Calculated properties

crystal	space group	system	method	ionization potential [eV]
ThS2	Fm-3m	(111) surface, 11.4 Å film	DFT-PBEsol	6.16
TeS2 (tellurium disulfide)	C2, #5	2D slab, 4L	rev-vdW-DF2	5.48
Mg2ZnS2Se	Cmc2_1, #36	(100) facet, 11.9 Å thick film	DFT (LDA)	6.14
Cs3H2F	Immm, #71	(001) facet, 19.6 Å thick film	SCAN+rVV10	3.18